isolated Mn adatom at the A-type step (square microfacet) of Pt(111) by transition-state theory on RPBE with PBEsol's prefactor (remark: the same calculation in r2SCAN+rVV10 missed its lab check on barriers; only a scale, as the barrier is under 3 kT) => intralayer hop rate per path on the terrace, 400 °C 1.9e+11 s⁻¹
gallium on the silicon site near the interface of a-SiO2 on a-InGaZnO4, 0.3 Å into the amorphous SiO2 from interface 2, at a site bonded to 4 O, Fermi level at the VBM of amorphous InGaZnO4, against α-Ga and Si by HISS (remark: one site in one model; a hybrid's energy for a metal is a doubtful reference; not checked against measurements) => defect formation energy E_f for q = +1 4.14 eV, defect formation energy E_f for q = 0 5.09 eV, defect formation energy E_f for q = -1 6.49 eV
aqueous-phase F⁻ attack that cleaves the Si–N bond of the SiN_x model cluster Si(OH)3-NHSiH3, 2 further explicit waters, etchant at 1 mol/L, associative path by r²SCAN-D4/SMD//B3LYP-D4 (remark: this method missed its lab check) => reactant-complex free energy at 25 °C, referenced to the free reactants -9.4 kJ/mol, relative Gibbs energy of TS1 (Si-F formation, 25 °C, separated reactants taken as zero) 11.4 kJ/mol, ΔG of the first intermediate (adduct) vs. separated reactants at 25 °C 7.2 kJ/mol, TS2 free energy referenced to the free reactants (H-transfer step, T = 25 °C) 36.0 kJ/mol, relative free energy at 25 °C of the adduct formed as the second intermediate, with the sum of the isolated reactants set to zero 40.0 kJ/mol, Gibbs energy of the third reaction intermediate (adduct) minus the summed Gibbs energies of the individual reactants at 25 °C 27.3 kJ/mol
wurtzite Al0.75Sc0.25N with Zn on 4.17% of the cation sites and Si on 4.17% of the cation sites, stress-free, one quasi-random Al32Sc12Si2Zn2N48 cell, uniform polarization reversal through the layered hexagonal structure by HSE06 on r²SCAN+rVV10 geometries => calculated VBM–CBM gap (at the transition state) 3.21 eV